First-principles data

r2SCAN meta-GGA predicts that O3PoSr (P2_1/c) has a formation energy relative to the convex hull of 0.0 meV per atom, a cohesive energy E_c of 4.45 eV atom⁻¹, a crystal density of 6.57 g/cc and a SOC-corrected formation energy of -1.846 eV atom⁻¹.